{"compound": "Be3ZnO4", "space_group": "I-42m", "method": "r²SCAN", "formation enthalpy [eV/atom]": -2.6}
{"compound": "GaZnKF6", "space_group": "P312", "method": "r²SCAN", "incompressibility [GPa]": 41}